First-principles data

Calculations on the gas-phase reaction Hf(CH3)2Cp2 + Si(OH)2(OSiH3)2 → Hf(OSi(OH)(OSiH3)2)(CH3)Cp2 + CH4 (second reactant: a molecular model of a geminal silanol; surface modeled: silica) with PBE0-D3(BJ)//ωB97X-D3(BJ) (remark: not checked against measurements) yield a Δ‡H at 298 K (singlet PES, referenced to separated reactants) of -3.5 kJ/mol.

Calculations on the gas-phase oxidative addition RhCl(CO) + H2 → RhH2Cl(CO) with PBE0-D3(BJ)//ωB97X-D3(BJ) (remark: the same calculation in ωB97M-V missed its lab check on activation energies; spin-contaminated) yield a Δ‡H at 298 K (singlet PES, referenced to separated reactants) of 20.9 kJ/mol.

Calculations on the gas-phase abstraction Ir(MeCp)(cod) + OH → Ir(cyclo[CH2CH2CHCHCH2CHCHCH])(MeCp) + H2O (cod: 1,5-cyclooctadiene) with ωB97M-V//ωB97X-D3(BJ) (remark: this method missed its lab check on activation energies) yield an enthalpy of the doublet transition state relative to the separated reactants at 298 K of -21.8 kJ/mol.

With ωB97M-V//PBE0-D3(BJ), we obtain for the gas-phase reaction Si(CH3)3(N(C(CH3)(NCH(CH3)2))(CH(CH3)2)) → Si(CH3)3(N(C(CH3)(NH))(CH(CH3)2)) + CH3CHCH2 (remark: this method missed its lab check on main-group barriers) an enthalpy barrier at 298 K for one step of 277.3 kJ/mol.

With PW6B95-D3(BJ)//ωB97X-D3(BJ), we obtain for the gas-phase reaction Ru(chd)(CO)2 + SiH3NHSiH3 → RuH(N(SiH3)2)(chd)(CO)2 (second reactant: a molecular model of an imide bridge; surface modeled: silicon nitride; chd: 1,3-cyclohexadiene) (remark: not checked against measurements; part of the path wasn't followed, so the barrier may be higher) a Δ‡H at 298 K (singlet PES, referenced to separated reactants) of 63.1 kJ/mol.

Calculations on the gas-phase reaction cyclo[C(CH3)(SiH3)CHCHCHCH] → cyclo[CH(CH3)CHCHCHCH] + SiH2 with ωB97M(2)//ωB97M-V (remark: the same calculation in ωB97M-V missed its lab check on main-group barriers) yield an enthalpy barrier at 298 K for one step of 287.0 kJ/mol.

With CCSD(T)//ωB97X-D3(BJ), we obtain for vapor-phase H2O addition to MoOCl4 producing Mo(OH)2Cl4 (remark: not checked against measurements; its basis overbinds saddles with such heavy atoms, so the barrier is probably too low) a Δ‡H at 298 K (singlet PES, referenced to separated reactants) of 127.6 kJ/mol.

With CCSD(T)//ωB97X-D3(BJ), we obtain for the gas-phase silylation Al(CH3CH(CH3)O)(CH3)2 + SiH4 → Al(SiH3)(CH3)2 + CH3CH(CH3)OH (remark: not checked against measurements; the saddle lies below the separated products) a Δ‡H at 298 K (singlet PES, referenced to separated reactants) of 125.4 kJ/mol.

Calculations on the abstraction MoCl5(g) + CH3(g) → MoCl4(g) + CH3Cl(g) with PBE0-D3(BJ)//ωB97X-D3(BJ) (remark: the same calculation in ωB97M-V missed its lab check on activation energies) yield an enthalpy of activation at 298 K (triplet pathway, from separated reactants) of -4.0 kJ/mol.

Calculations on the gas-phase reaction GeEtCl3 → GeHCl3 + C2H4 with CCSD(T)//PBE0-D3(BJ) (remark: not checked against measurements) yield a one-step enthalpic barrier at 298 K of 366.9 kJ/mol.

Calculations on the gas-phase reaction SeH(nPr) → SeH2 + propene with PBE0-D3(BJ) (remark: not checked against measurements) yield a one-step enthalpic barrier at 298 K of 256.6 kJ/mol and a STS − S_reactants at 298 K and 1 bar, single step of 10 J/(mol K).

Calculations on the gas-phase reaction MoOCl4 + SiH3OH → Mo(OSiH3)(OH)Cl4 (second reactant: a molecular model of a lone silanol, in its smallest model; surface modeled: silica) with PBE0-D3(BJ)//ωB97X-D3(BJ) (ωB97X-V for some structures) (remark: not checked against measurements) yield a Δ‡H at 298 K (singlet PES, referenced to separated reactants) of 87.4 kJ/mol.